Crystal & Space group & Case & Method & Remark & Result \\
\hline
In$_{2}$Ga$_{4}$Te$_{3}$S$_{3}$ & - & isolated sheet & HSEsol & doubtful & electron affinity (EA) 3.96 eV \\
HfCo$_{2}$NiSi$_{5}$ & P3m1, no. 156 & Sn$_\text{Si}$ center (site 5 of 5), 1 in 20 & DFT-PBEsol & - & density of states within about 0.4 eV of the Fermi energy 0.382 states/eV per atom \\
CaRuO3 & R-3c & (11-20) surface, 8.2 Å film & DFT-r2SCAN & - & maximum spin magnetic moment on a single atom 1.201 Bohr magnetons \\
BaAgZn$_{2}$ & R$\bar{3}$m, no. 166 & - & optB88-vdW & - & density of states within about 0.2 eV of the Fermi energy 0.702 states/eV per atom; mean Fermi speed 5.085 10⁵ m/s \\
ZnSiO3 & Ibam & Mo substituting for Si, 1 in 8 & DD-RSH-CAM & - & calculated energy separation between the highest filled and lowest empty states 5.562 eV; total spin magnetic moment of the cell 2 Bohr magnetons; maximum spin magnetic moment on a single atom 1.135 Bohr magnetons \\
CaCoNiGe$_{2}$ & I$\bar{4}$m2, no. 119 & - & MVS & - & density of states within about 0.2 eV of the Fermi energy 0.504 states/eV per atom; spin polarisation in the vicinity of the Fermi level -2.76 %; maximum spin magnetic moment on a single atom 1.242 Bohr magnetons \\
Gd$_{3}$CI$_{3}$ & P2$_{1}$/m, no. 11 & Zr$_\text{Gd}$ center (3-fold site), 1 in 12 & DFT-r2SCAN & doubtful & density of states within about 0.4 eV of the Fermi energy 0.305 states/eV per atom \\
V$_{2}$WMo$_{2}$ & R$\bar{3}$m, no. 166 & (0001) facet, 17.7 Å film & r2SCAN+SOC & - & density of states within about 0.2 eV of the Fermi energy 0.714 states/eV per atom \\
Ba2Pd6BSb & C2/m & - & r2SCAN+SOC & doubtful: the average over energy may be far from the value at the Fermi level itself, and can even change the other way & density of states within about 0.4 eV of the Fermi energy 0.480 states/eV per atom \\
SrZn$_{2}$As$_{2}$ & - & (100)-cut slab, about 8 Å thick (on the ordered crystal's own axes), with Sb for the outermost As & DFT-PBEsol & - & mean nearest-neighbour (NN) spacing 2.657 angstrom; height difference Δz between the highest and lowest atoms 7.037 angstrom; shortest interatomic distance between a substituted site and the remainder of the film 2.550 angstrom \\
Hf$_{2}$ZrS$_{4}$Se$_{2}$ & - & neutral V$_\text{S}$ center (site 3 of 4) in a sheet, 27-atom cell & DFT-PBEsol & doubtful & total spin magnetic moment of the cell 0.495 Bohr magnetons; maximum spin magnetic moment on a single atom 0.042 Bohr magnetons \\
Lu3Au3Sb4 & I-43d & Sc substituting for Lu, 1 in 12 & PET-OMAD-S (machine-learned potential) & - & energy of substitution 0.21 eV \\
BaVF6 & R-3m & - & DFT-HSE06 & - & unit-cell parameter a 7.442 angstrom; lattice constant c 7.177 angstrom; mass density 4.374 g cm⁻³; mean nearest-neighbour (NN) spacing 1.959 angstrom; minimum nearest-neighbour distance 1.837 angstrom \\
HfSnS$_{2}$Te$_{2}$ & P3m1, no. 156 & Bi$_\text{Te}$ center (site 4 of 4), 1 in 12 & r2SCAN+D3(BJ)+SOC & doubtful: it includes the strain energy of another functional's geometry & energy of substitution 1.59 eV \\
MgCoGe & P4/nmm & Ir substituting for Co, 1 in 8 & DFT-PBEsol & - & energy of substitution -0.25 eV \\
Mo$_{2}$Ta$_{3}$NbAl$_{2}$C$_{6}$ & Pm, no. 6 & - & DFT-r2SCAN & - & density of states within about 0.4 eV of the Fermi energy 0.358 states/eV per atom; MoNb$_{2}$AlC$_{3}$–MoTa$_{2}$AlC$_{3}$ mixing energy (R3m endmembers as reference) -5.172 meV atom⁻¹ \\
GeP & - & neutral Ge$_\text{P}$ center in a sheet, 48-atom cell & DFT-HSE06 & doubtful: a missing or small moment may come from starting with too little spin, or none & calculated widest gap in the density of states around E$_{F}$ 1.767 eV; calculated energy separation between the highest filled and lowest empty states 0.000 eV \\
CdZn$_{2}$O$_{3}$ & I$\bar{4}$m2, no. 119 & - & HSEsol & - & calculated widest gap in the density of states around E$_{F}$ 1.592 eV; calculated energy separation between the highest filled and lowest empty states 1.592 eV \\
Hf$_{2}$C & P$\bar{3}$m1, no. 164 & - & DFT-r2SCAN & - & B$_{0}$ 148 GPa \\
Ti$_{4}$AlCN$_{2}$ & P6$_{3}$/mmc, no. 194 & - & DFT-HSE06 & - & density of states within about 0.4 eV of the Fermi energy 0.292 states/eV per atom \\
Ta$_{6}$Nb$_{2}$CN$_{3}$ & P2/m, no. 10 & neutral V$_\text{Ta}$ center (site 1 of 3), 24-atom cell, from the pure elements & DFT-HSE06 & doubtful: it includes the strain energy of another functional's geometry & formation energy 4.53 eV \\
TiPd$_{4}$ & I4/m, no. 87 & - & MEAM (force field) & - & cell volume per atom 14.9 Å3/atom \\
Mg2Rh & Cmcm & neutral N interstitial, 36-atom cell & DFT-HSE06 & - & density of states within about 0.4 eV of the Fermi energy 0.227 states/eV per atom \\
MgCdZn$_{4}$S$_{6}$ & P3m1, no. 156 & neutral V$_\text{S}$ center (site 1 of 6), 36-atom cell, from the pure elements & DFT-HSE06 & - & formation energy 3.99 eV \\